r²SCAN predicts that cubic MnHg15S16 in I-43m, cubic has a largest local magnetic moment (spin contribution) of 4.324 μ_B.